Computed values

With GGA-PBEsol, we obtain for cubic In$_{8}$GeO$_{8}$ (space group No. 225) a formation energy of -1.1 eV per atom. With r2SCAN+rVV10, we obtain for orthorhombic Mg$_{2}$TeS (space group No. 33) a formation energy of -1.3 eV per atom. With r²SCAN, we obtain for IrCuAl3 (space group P3m1) a formation energy of -0.7 eV per atom. Calculations on tetragonal TaCu$_{2}$LiTe$_{4}$ (space group No. 111) with r2SCAN+rVV10 yield a formation energy of -0.4 eV per atom. With r2SCAN+rVV10, we obtain for InS (space group R-3m) a formation energy of -0.7 eV per atom. Experiment gives InS (Pnnm) a formation enthalpy of -138.1 kJ/mol (298.15 K). Calculations on rhombohedral Nb$_{4}$MgLi$_{2}$O$_{8}$ (space group No. 166) with HSE yield a formation energy of -2.5 eV per atom. With r²SCAN, we obtain for hexagonal Cu$_{2}$CaSi (space group No. 194) a formation energy of -0.3 eV per atom. With r2SCAN+D4, we obtain for BiTe2 (space group P-3m1) a formation energy of -0.1 eV per atom.